Computed values

We ran rVV10 on Nb2Mo2SSe7 (No. 156) and found that its lowest optical phonon frequency at Γ (imaginary shown as negative) is 14.07 cm^-1. When MgSr2Zn (No. 123) is calculated with DFT (PBEsol), the lowest optical phonon frequency at Γ (imaginary shown as negative) is 79.64 cm^-1, the basal-plane resistivity due to electron-phonon scattering at 300 K is 27.90 μΩ cm, the phonon-limited electrical resistivity ρc at 300 K is 36.22 μΩ cm, the electron-phonon interaction constant lambda is 0.351 and the electronic mean free path ℓ at 300 K is 6.471 nm. We ran HISS on Y2AgAuTe (No. 187) (at 6 gigapascals) and found that its lowest optical phonon frequency at Γ (imaginary shown as negative) is 63.03 cm^-1. We ran DFT (PBEsol) on Zn5S3Te2 (No. 160) and found that its lowest optical phonon frequency at Γ (imaginary shown as negative) is 32.86 cm^-1, its directionally averaged lattice thermal conductivity κL at 300 K is 7.481 W/m-K, its κph(300 K) perpendicular to the c axis is 8.517 W/m-K and its average lattice thermal conductivity of the isotopically pure crystal at 300 K is 7.694 W/m-K. We ran DFT-LDA on AlB2P3 (No. 156) (at 12 gigapascals) and found that its lowest optical phonon frequency at Γ (imaginary shown as negative) is 88.99 cm^-1. We ran PET-OMAD-S (machine-learned potential) on CaMgSn (No. 186) and found that its lowest optical phonon frequency at Γ (imaginary shown as negative) is 84.51 cm^-1. We ran HSE06 hybrid DFT on ZnAl4Sb4S (No. 160) (+1.12% [0001]/[1-100] shear strain) and found that its lowest optical phonon frequency at Γ (imaginary shown as negative) is 39.39 cm^-1. When Sc3Pd2Ni (P4/mmm) (-3% uniaxial strain along [110]) is calculated with r2SCAN meta-GGA, the lowest optical phonon frequency at Γ (imaginary shown as negative) is 72.49 cm^-1. We ran r2SCAN meta-GGA on La3ZnIn2 (No. 123) (ε_biax = +2.25% in the (001) plane, all other strains zero) and found that its lowest optical phonon frequency at Γ (imaginary shown as negative) is 55.11 cm^-1. We ran rVV10 on SnGe5P6 (No. 8) (at 6 gigapascals) and found that its lowest optical phonon frequency at Γ (imaginary shown as negative) is 58.69 cm^-1. We ran HISS on CuZn2Ga (P4/mmm) and found that its lowest optical phonon frequency at Γ (imaginary shown as negative) is 104.8 cm^-1. We ran r2SCAN meta-GGA on MgCd2PbSSe3 (Pm) and found that its lowest optical phonon frequency at Γ (imaginary shown as negative) is 30.84 cm^-1. When SrThI6 (No. 148) is calculated with DFT (PBEsol), the lowest optical phonon frequency at Γ (imaginary shown as negative) is 26.50 cm^-1, the average high-frequency dielectric constant is 4.290, the orientationally averaged refractive index in the long-wavelength limit is 2.071 and the linear birefringence (e-ray index minus o-ray index) is 0.012. When AuAlI4 (No. 82) is calculated with DFT-LDA, the lowest optical phonon frequency at Γ (imaginary shown as negative) is 30.09 cm^-1. We ran PET-OMAD-S (machine-learned potential) on YNbN2 (R-3m) and found that its lowest optical phonon frequency at Γ (imaginary shown as negative) is 156.6 cm^-1. When CaZrPd2 (No. 123) is calculated with DFT (PBEsol), the lowest optical phonon frequency at Γ (imaginary shown as negative) is 93.26 cm^-1. When KBeSb (P-6m2) is calculated with r2SCAN meta-GGA, the lowest optical phonon frequency at Γ (imaginary shown as negative) is 95.53 cm^-1, the directionally averaged lattice thermal conductivity κL at 300 K is 8.948 W/m-K, the κph(300 K) perpendicular to the c axis is 12.37 W/m-K, the c-axis κ_lat at 300 K is 2.096 W/m-K and the average lattice thermal conductivity of the isotopically pure crystal at 300 K is 9.113 W/m-K. When MgCuGa (No. 107) is calculated with MACE-MPA-0 (machine-learned potential) (remark: doubtful: it relaxed to a cell whose proportions differ from the given one's by over 8%), the lowest optical phonon frequency at Γ (imaginary shown as negative) is 130.9 cm^-1. When Zr2Ag3 (No. 129) ((100)-plane biaxial strain: -1%) is calculated with PET-MAD-S 1.6 (machine-learned potential), the lowest optical phonon frequency at Γ (imaginary shown as negative) is 50.33 cm^-1. We ran PET-OMat-S (machine-learned potential) on MgWN2 (No. 186) and found that its lowest optical phonon frequency at Γ (imaginary shown as negative) is -69.44 cm^-1. When AgBiF4 (No. 141) (ε_biax = +2.4% in the (001) plane, all other strains zero) is calculated with DFT (PBEsol), the lowest optical phonon frequency at Γ (imaginary shown as negative) is -31.15 cm^-1. When NbHfAl (No. 74) is calculated with PET-OMat-S (machine-learned potential) (remark: doubtful: it relaxed to a cell whose proportions differ from the given one's by over 8%), the lowest optical phonon frequency at Γ (imaginary shown as negative) is -95.09 cm^-1. When Sr2CdS3 (No. 71) is calculated with DFT (PBEsol), the lowest optical phonon frequency at Γ (imaginary shown as negative) is -59.02 cm^-1, the average high-frequency dielectric constant is 6.033 and the orientationally averaged refractive index in the long-wavelength limit is 2.456. We ran r2SCAN meta-GGA on Ga2AlAsSb2 (No. 156) and found that its lowest optical phonon frequency at Γ (imaginary shown as negative) is 47.37 cm^-1.